First-principles data

* Ag2NiSn (Fm-3m), on the lattice of Cu2NiSn: DFT (PBE) density of states within about 0.2 eV of the Fermi energy 0.389 states/eV per atom, Fermi velocity averaged over the Fermi surface 8.416 10⁵ m/s, maximum local spin moment 0.000 μB
* AlI₂Ti₅ (I4/mmm), -3% uniaxial strain along [001], other dimensions held: DFT-LDA (remark: doubtful: the average over energy may be far from the value at the Fermi level itself, and can even change the other way) density of states within about 0.2 eV of the Fermi energy 1.020 states/eV per atom